First-principles data

Task: estimate the HSE06 hybrid DFT result for ordered Cd₀.₅Zn₀.₅CuO₂ (Imm2).
Answer: calculated band gap 0.00 eV

Task: estimate the r2SCAN+rVV10 result for P₄SO₆ (P2₁/c) (at 2 GPa).
Answer: electron effective mass 1.20 electron masses

Q: What does LDA+U give for MnC18N5H16O4 (P-1) (remark: doubtful)?
A: The hole mass (harmonic mean over directions) is 2.073 m_e.

Q: What does DFT (PBEsol) give for Ni7CuN2 (P4/mmm)?
A: The magnetic moment is 0.20 μB per atom.

Task: estimate the optB88-vdW result for Al₂SnNi₄Y (R3̄m).
Answer: density of states within about 0.2 eV of the Fermi level 0.655 states/eV per atom

Task: estimate the mBEEF result for PbSi4C7 (Amm2) (remark: doubtful).
Answer: density of states within about 0.4 eV of the Fermi level 0.281 states/eV per atom

Task: estimate the LAK result for CdCu₂SiO₂Te₂ (C2).
Answer: electron effective mass 0.18 electron masses

Task: estimate the r2SCAN+rVV10 result for TaIr3Ga2 (P4/mmm) (at 5 GPa).
Answer: density of states within about 0.2 eV of the Fermi level 0.250 states/eV per atom

Task: estimate the mBEEF result for Mg4IrAuIn2 (P-6m2).
Answer: volume 19.6 Å³ per atom

Q: What does PBEsol+U give for a two-dimensional structure of AmOI?
A: The electron affinity is 4.63 eV.

Q: What does HSE06+D3(BJ) give for Pt₄NbSe₈Te₂ (P3m1) (+2.4% biaxial strain in the (0001) plane)?
A: The calculated band gap is 0.00 eV.

Task: estimate the HSE06 hybrid DFT result for CdPb₃Se₂Te₂ (R3̄m) (+1.5% biaxial strain in the (11-20) plane).
Answer: calculated band gap 1.00 eV